When a N interstitial in 3C-carborundum (F-43m) (3C polytype, charge 0, spin 1/2, about C2v symmetry, nucleus: C with 1 N at 1.38 Å and 2 Si at 1.79 Å, with the most spin) is calculated with hybrid DFT (HSE06), the isotropic HFCC for ¹³C is 68.6 MHz, the dipolar ¹³C hyperfine coupling constant T (A∥ = a_iso + 2T) is 66.4 MHz, the site spin magnetisation (Voronoi-cell integration) is 0.677 electrons, the s-projected spin magnetization within the atom's PAW sphere is 0.022 electrons and the p-orbital spin population in the atom's PAW sphere is 0.361 electrons.